Simulation summary

SiFI₂* dissociation to SiFI* + I* on the CoSi(100) surface exposing both Co and Si by optB88-vdW//rev-vdW-DF2 (remark: not checked against measurements) => reaction energy E_rxn, non-interacting separate adsorbates 0.13 eV
a-LaAlO₃, reaction La-O + NH3 → La-NH2 + H-O of one molecule with one La-O bond, average of 3 typical bonds by PBE0-D3(BJ) on r2SCAN+rVV10 geometries (remark: the same calculation in r2SCAN+rVV10 missed its lab check on reaction energies; a learned potential made the glass; the search is unsure in glasses with a metal; at some sites the attacked bond doesn't fully break) => reaction energy ΔE referenced to the isolated molecule and the bare glass, negative if favorable 1.37 eV
the reaction CHCHCHC* → CCHCHC* + H* on Mo(110) by rev-vdW-DF2 (remark: not checked against measurements) => reaction energy E_rxn, non-interacting separate adsorbates -0.30 eV
Al(acac)(CH₃)₂* → Al(CH₃)₂* + acac* on the Al/Co-terminated CoAl(110) surface, acac: acetylacetonate by optB88-vdW//rev-vdW-DF2 (remark: this method puts whole depositions too far uphill) => reaction energy E_rxn, non-interacting separate adsorbates 0.70 eV
H elimination from adsorbed cyclo[CH₂CH₂CH₂CH₂CHCH] to adsorbed cyclo[CH₂CH₂CH₂CHCHCH] plus adsorbed H on the Al-terminated Al₃Ti(110) surface by RPBE//rev-vdW-DF2 (remark: not checked against measurements) => reaction energy E_rxn, non-interacting separate adsorbates 0.45 eV
reaction Rh(Cp)* → Rh(cyclo[CCHCHCHCH])* + H* on Rh(211) by RPBE//rev-vdW-DF2 (remark: this method puts whole depositions too far uphill) => reaction energy E_rxn, non-interacting separate adsorbates 0.36 eV
hydrogenated amorphous silicon carbide (SiC:H) with 42% H (modelled as Si40C44H60), reaction Si-CH3 + HCl → Si-Cl + CH4 of one molecule with one Si-CH3 bond, at one 1.88 Å bond picked for a low transition state and as typical, with the attacked Si bonded to 4 C, and the leaving C to 3 H and 1 Si at angles of 106°, 108° and 120° to the bond by r2SCAN+rVV10 (remark: this method missed its lab check on reaction energies; the glass is a bond-switching model) => reaction energy (relative to the gas-phase molecule and pristine glass, by-product in the gas phase, negative if exothermic) -1.29 eV
bare W(110), reaction [C5H4N]* + Hf(NEtMe)4 → NEtMe* + [C5H4N]Hf(NEtMe)3* (Hf(NEtMe)4 = tetrakis(ethylmethylamido)hafnium) at a full inhibitor layer of pyridine (bound by pyridine → C5H4N* + ½ H2; 4.7 per nm²), less one molecule per cell,, 1.48 nm² cell by r2SCAN+rVV10 (remark: not checked against measurements) => ΔE_rxn (separated reactants → adsorbed products) 0.43 eV
reaction Al(dmap)(CH3)2* → Al(dmap)(CH3)* + CH3* on Al/Ni-terminated NiAl(110), dmap: 1-dimethylamino-2-propoxide by rev-vdW-DF2 (remark: this method puts whole depositions too far uphill) => reaction energy E_rxn, non-interacting separate adsorbates -0.12 eV
bare amorphous HfO2, reaction [C2H6N]* + HfCl4 → Cl* + [C2H6N]HfCl3* at a full inhibitor layer of (dimethylamino)trimethylsilane (bound by SiMe3(NMe2) → SiC3H9* + C2H6N*; 0.8 per nm²), 1.19 nm² cell by rev-vdW-DF2//r2SCAN+rVV10 (remark: not checked against measurements; in the adsorbed product the ligand only bridges to the surface; one patch of a glass that a learned potential made; other bonds change too) => ΔE_rxn (separated reactants → adsorbed products) -3.12 eV
CH₃C(O)₂CHC(CH)O* → CH₃C(O)₂CC(CH)O* + H* on Ru(101̄5) by RPBE//rev-vdW-DF2 (remark: not checked against measurements) => reaction energy E_rxn, non-interacting separate adsorbates -0.14 eV
reaction Al(hfac)Cl* → Al(hfac)* + Cl* on Al-terminated θ-CuAl2(001), hfac: hexafluoroacetylacetonate by optB88-vdW//rev-vdW-DF2 (remark: this method puts whole depositions too far uphill) => reaction energy E_rxn, non-interacting separate adsorbates 0.75 eV